Computed values

| Compound | Space group | Case | Functional | Result | lab value |
|---|---|---|---|---|---|
| Au1 Br1 Ca2 O2 | #166 | - | HSE06 | mean electron mass 0.53 electron masses | - |
| Cu8 Ni1 Pt1 | #83 | +1.6% equibiaxial strain in (001), other strain components zero | HSE06 | energy relative to the unstrained cell 5.730 meV/atom; mean in-plane stress, positive in tension 4.576 GPa | - |
| FePO | P21/c | - | PBEsol | net moment 0.33 μB per atom | - |
| O8 P2 Sn1 Sr1 | #12 | - | HSE06 | theoretical band gap 5.77 eV | O8 P2 Sn1 Sr1 (phase not stated): optical gap = 3.76 eV (UV absorption edge, UV-Vis absorption) |